First-principles data

| Crystal | Case | Functional | H–N bond length at the defect [Å] | H···N distance from the defect H atom to the nearest acceptor it points toward [Å] | Total magnetic moment (spin contribution) [Bohr magnetons] |
|---|---|---|---|---|---|
| h-BN | Mg–H defect pair (Mg_B–Hᵢ), measured lattice, +1 charge state, C1 (approximately Cs) symmetry | DFT (r2SCAN) | 1.017 | 2.192 | 1 |